[DFT (r2SCAN)] regular Hf-O bond near the interface of HfO2/nitrided SiO2 on Si(001), 1.1 Å into the amorphous SiO2 from interface 2, the first interface of SiO2 with HfO2, total charge 0, reaction: Hf-O + HF → Hf-F + H-O (remark: one path at one site in one model; may include a change elsewhere in the stack; not checked against measurements): initial-state energy relative to the isolated neutral site and gas-phase HF = -0.39 eV
[RPBE] regular Hf–O bond near the a-HfO2/monolayer WS2 interface, 2.2 Å into the amorphous HfO2 from interface 1, total charge 0, reaction: Hf-O + HF → Hf-F + H-O (remark: one path at one site in one model; the start was held apart, and is no minimum; not checked against measurements): initial-state energy relative to the isolated neutral site and gas-phase HF = 1.15 eV